{"compound": "CaLa3Pt2", "space_group": "Pmc21", "method": "r²SCAN", "partial DOS of Ca 3d states at EF per eV and Ca atom": 0.47, "partial DOS of La 5d states at EF per eV and La atom": 1.03, "partial DOS of La 4f states at EF per eV and La atom": 0.11, "partial DOS of Pt 5d states at EF per eV and Pt atom": 0.15}